When the etch step (*O)3Si(NH2) + H2O(g) → (*O)2Si(NH2)(OH) + *OH (H2O breaking the Si-O back bond) on α-cristobalite SiO2(101) with 4.9 NH2 per nm² (1.63 nm² cell) is calculated with r²SCAN+rVV10 (remark: the surface is metastable, as it has a lower form), the change in surface-normal dipole per cell with products adsorbed vs. the pre-reaction surface (outward positive) is 0.00 e Å.
When the etch step (*Si)(*SiH)Si(OH)2 + H2O(g) + H2O(g) → (*Si)Si(OH)3 + *SiH2 + H2O(g) (H2O breaking the Si-Si chain bond, with a second H2O as the proton's relay; once the site has reacted with 1 H2O) on Si(110):H (1 H per top Si) (simulation cell of 1.25 nm²) is calculated with r²SCAN+rVV10, the Δμ_z per cell (TS − initial surface, z pointing out of the surface) is 0.18 e Å and the outward dipole difference per cell, μ_final − μ_initial, between the surfaces after and before the step, with any gaseous product desorbed is 0.13 e Å.
When the etch step ClF3(g) → ClF2 (near the surface, with no covalent bond to it) + F (on 1 Se), where the ClF2 is held as an anion (ClF3 breaking its Cl-F bond) on monolayer MoSe2 (simulation cell of 1.51 nm²) is calculated with r²SCAN+rVV10, the Δμ_z per cell (TS − initial surface, z pointing out of the surface) is -0.41 e Å and the change in surface-normal dipole per cell with products adsorbed vs. the pre-reaction surface (outward positive) is -1.14 e Å.
We ran r²SCAN+rVV10 on a neutral Mg atom on Al's site in bare AlN(112̄0) (in-plane supercell area of 1.07 nm²) and found that its change in the cell's outward dipole (with Mg in the top atomic layer, from the slab with Mg in the fifth atomic layer) is 0.21 e Å, its change in the cell's outward dipole (with Mg in the second atomic layer, from the slab with Mg in the fifth atomic layer) is 0.25 e Å and its change in the cell's outward dipole (with Mg in the fourth atomic layer, from the slab with Mg in the fifth atomic layer) is 0.27 e Å.